{"compound": "SnP₃O₉", "space_group": "P312, no. 149", "method": "r2SCAN meta-GGA", "electron effective mass m* [mₑ]": 1.50}
{"compound": "CuC₆H₈O₄·2H₂O", "space_group": "P1̄, no. 2", "method": "r²SCAN+rVV10", "electron effective mass m* [mₑ]": 7.70}
{"compound": "Sr9Cu2Zn4O14", "space_group": "C2/m", "method": "r2SCAN meta-GGA", "electron effective mass m* [mₑ]": 0.58}
{"compound": "NaHgPO₄", "space_group": "Cmcm, no. 63", "method": "r2SCAN meta-GGA", "electron effective mass m* [mₑ]": 0.37}
{"compound": "CoAsO₄", "space_group": "C2/m, no. 12", "method": "r²SCAN+U+rVV10", "electron effective mass m* [mₑ]": 1.30}
{"compound": "Ba₂U(SH)S₄", "space_group": "Cmc2₁, no. 36", "method": "r²SCAN+rVV10", "electron effective mass m* [mₑ]": 12.00}
{"compound": "KAmSiS₄", "space_group": "P2₁, no. 4", "method": "r²SCAN+rVV10", "electron effective mass m* [mₑ]": 11.00}
{"compound": "K₂Hf(AsO₄)₂", "space_group": "P3̄, no. 147", "method": "r2SCAN meta-GGA", "electron effective mass m* [mₑ]": 0.53}
{"compound": "ordered CuI₀.₂₅Br₀.₅Cl₀.₂₅", "space_group": "I4̄2m, no. 121", "method": "r2SCAN meta-GGA", "electron effective mass m* [mₑ]": 0.22}
{"compound": "SrFeNpO₅", "space_group": "C2/c, no. 15", "method": "r²SCAN+U", "electron effective mass m* [mₑ]": 2.40}
{"compound": "CsPdP₂O₇", "space_group": "C2, no. 5", "method": "r2SCAN meta-GGA", "electron effective mass m* [mₑ]": 5.70}
{"compound": "nitromagnesite (Mg(NO₃)₂·6H₂O)", "method": "r²SCAN+rVV10", "electron effective mass m* [mₑ]": 23.00}
{"compound": "glaserite-type K₃YV₂O₈", "method": "r2SCAN meta-GGA", "electron effective mass m* [mₑ]": 1.80}
{"compound": "C₁₀H₁₈FNO₃", "space_group": "P2₁, no. 4", "method": "r²SCAN+rVV10", "electron effective mass m* [mₑ]": 1.30}
{"compound": "CuTa₂O₆", "space_group": "Imm2, no. 44", "method": "r2SCAN meta-GGA", "electron effective mass m* [mₑ]": 12.00}
{"compound": "FeSi4As4", "space_group": "P1", "method": "r2SCAN meta-GGA", "electron effective mass m* [mₑ]": 0.61}
{"compound": "KSnH", "space_group": "P2₁/m, no. 11", "method": "r²SCAN+rVV10", "electron effective mass m* [mₑ]": 0.17}
{"compound": "NaPb₂NpO₆", "space_group": "P2₁/c, no. 14", "method": "r2SCAN meta-GGA", "electron effective mass m* [mₑ]": 37.00}
{"compound": "KMgAuTe₂", "space_group": "Cmme, no. 67", "method": "r²SCAN+rVV10", "electron effective mass m* [mₑ]": 0.50}
{"compound": "Tl₂TiSb₂Se₆", "space_group": "C2/m, no. 12", "method": "r²SCAN+rVV10", "electron effective mass m* [mₑ]": 3.10}
{"compound": "C22H34Cu2I2O4S4", "space_group": "C2/m", "method": "r²SCAN+rVV10", "electron effective mass m* [mₑ]": 6.20}
{"compound": "Li₄PdSbO₆", "space_group": "C2, no. 5", "method": "r2SCAN meta-GGA", "electron effective mass m* [mₑ]": 4.20}
{"compound": "MgHfO₃", "space_group": "R3c, no. 161", "method": "r2SCAN meta-GGA", "electron effective mass m* [mₑ]": 2.10}
{"compound": "H₂O", "space_group": "Cmc2₁, no. 36", "method": "r²SCAN+rVV10", "electron effective mass m* [mₑ]": 0.60}
{"compound": "Na₂PdSeS", "space_group": "Cmc2₁, no. 36", "method": "r2SCAN meta-GGA", "electron effective mass m* [mₑ]": 0.63}
{"compound": "spinel MgCo₂O₄", "method": "r²SCAN+U", "electron effective mass m* [mₑ]": 1.00}
{"compound": "KNa2Bi", "space_group": "Fm-3m", "method": "r²SCAN+rVV10", "electron effective mass m* [mₑ]": 0.07}
{"compound": "Ba₂Cr₄GeSe₁₀", "space_group": "P1̄, no. 2", "method": "r²SCAN+rVV10", "electron effective mass m* [mₑ]": 2.10}
{"compound": "AgVS₂", "space_group": "C2/m, no. 12", "method": "r2SCAN meta-GGA", "electron effective mass m* [mₑ]": 4.40}
{"compound": "RbInBr₂", "space_group": "Pmmn, no. 59", "method": "r²SCAN+rVV10", "electron effective mass m* [mₑ]": 0.63}
{"compound": "NaTlIn₂Br₈", "space_group": "R32, no. 155", "method": "r²SCAN+rVV10", "electron effective mass m* [mₑ]": 0.64}
{"compound": "Mg₅MnCl₁₂", "space_group": "C2/m, no. 12", "method": "r²SCAN+U+rVV10", "electron effective mass m* [mₑ]": 5.40}